First-principles data

Crystal	Symmetry	System	Method	Remark	Result
zinc-blende-type AlN alloyed with Hf, with cation-site fractions of 18.8% Hf and 6.25% compensating vacancies	-	fully relaxed Al36Hf9N48 supercell, one special quasi-random structure	r²SCAN+rVV10	-	Q_Bader(Al), mean 2.49 e; Q_Bader(Hf), mean 2.34 e; Q_Bader(N), mean -2.31 e
tetragonal P42/nmc phase of HfO2 with Al (12.5% of cation sites) and Ge (6.25% of cation sites), charge-balanced by vacancies on 3.12% of the O sublattice	-	fully relaxed Hf26Al4Ge2O62 supercell, one special quasi-random structure	r²SCAN+rVV10	the tetragonal cell is distorted, and is tetragonal only on average	Q_Bader(Al), mean 2.59 e; Q_Bader(Hf), mean 2.73 e; Q_Bader(Ge), mean 2.53 e; Q_Bader(O), mean -1.39 e
wurtzite Al0.67Sc0.33N co-doped with Mg on 2.08% of cation sites and O on 2.08% of anion sites	-	fully relaxed Al31Sc16MgN47O supercell, one special quasi-random structure	r²SCAN+rVV10	-	Q_Bader(Al), mean 2.49 e; Q_Bader(Sc), mean 1.88 e; Q_Bader(Mg), mean 1.70 e; Q_Bader(N), mean -2.29 e; Q_Bader(O), mean -1.60 e
Al3Sc	Pm-3m	-	DFT (r2SCAN)	-	mean net Bader charge per Al atom -0.42 e; mean net Bader charge per Sc atom 1.26 e